Calculated properties

Compound & System & Functional & Remark & Result \\
\hline
a Ge vacancy near the interface of SiO2 on Si0.75Ge0.25(110) strained to Si & 4.6 Å into the Si0.75Ge0.25 from interface 2, at a site bonded to 4 Si & DFT-r2SCAN & one site in one model; a metastable level in HSE06; the defect moves or rebonds away from this site; a nearby site is lower; a lower state of another sort isn't counted; the same calculation in HSE06 missed its lab check & (+1/0) charge transition level above the VBM of Si$_{0.75}$Ge$_{0.25}$ 0.26 eV \\
Si vacancy with added H near the interface of pseudomorphic Si0.75Ge0.25 on Si(001) & 3.4 Å from interface 1 on the Si side & DFT-HSE06 & one site in one model; this method missed its lab check & (0/-1) charge transition level above the VBM of Si$_{0.75}$Ge$_{0.25}$ 0.53 eV \\
interstitial Ge near the interface of HfO2/SiO2 on Si0.75Ge0.25(001) strained to Si & 0.9 Å into the Si0.75Ge0.25 from interface 4, the lower (001) face of Si0.75Ge0.25 against SiO2, bonded to 3 O at charge +2, bonded to 2 Si at charge -1 & DFT-r2SCAN & one site in one model; one charge is only metastable; the same calculation in HSE06 missed its lab check & (+1/0) charge transition level above the VBM of Si$_{0.75}$Ge$_{0.25}$ -0.78 eV; (0/-1) charge transition level above the VBM of Si$_{0.75}$Ge$_{0.25}$ 1.35 eV \\